Formula	Space group	Case	Functional	Remark	Result
4H-SiC	-	S incorporated on the Si sublattice, k configuration on the Si sublattice, M(q = +2) = 0 μ_B, M(q = +1) = 1 μ_B	HSE06 + one-dimensional multiphonon theory	the same atoms are lower as another defect; the carrier changes its orbital on the way; such values missed their lab check badly, and real capture can be far faster	direct multiphonon capture cross-section at 300 K (hole capture at charge +1) 2.4e-20 cm²; direct multiphonon capture cross-section at 150 K (hole capture at charge +1) 1.8e-21 cm²; direct multiphonon capture cross-section at 450 K (hole capture at charge +1) 1.3e-19 cm²; direct multiphonon capture coefficient at 300 K (hole capture at charge +1) 2.2e-13 cm³/s; activation energy of the capture cross-section near 300 K (hole capture at charge +1) 0.10 eV
low quartz (SiO2)	-	complex formed by an O vacancy and S incorporated on the O sublattice, overall spin moment 1 μB when the defect charge is +1, 0 μB when it is 0, metastable arrangement when it is 0	DD-r2SCAN + one-dimensional multiphonon theory with HSE06 coupling	one charge is never the lowest (negative U); other routes probably dominate; such values missed their lab check badly, and real capture can be far faster	direct multiphonon capture cross-section at 300 K (electron capture at charge +1) 1.2e-19 cm²
monoclinic HfO2	P21/c	Zr on Hf's site next to interstitial H, net spin 1 μB at charge 0 and 0 μB at charge -1, in a metastable form at charge 0	HISS + one-dimensional multiphonon theory with HSE06 coupling	one charge is never the lowest (negative U); one vibration describes it poorly; depends on where the coupling is taken; such values missed their lab check badly, and real capture can be far faster	direct multiphonon capture cross-section at 300 K (electron capture at charge 0) 1.2e-17 cm²
GaN	-	Si incorporated on the N sublattice, overall spin moment 0 μB when the defect charge is +3, 1 μB when it is +2	DD-r2SCAN + one-dimensional multiphonon theory with HSE06 coupling	it has rearranged away from the named sites; one charge is never the lowest (negative U); the same atoms are lower as another defect; the repulsion is overstated; such values missed their lab check badly, and real capture can be far faster	direct multiphonon capture cross-section at 300 K (hole capture at charge +2) 9.1e-24 cm²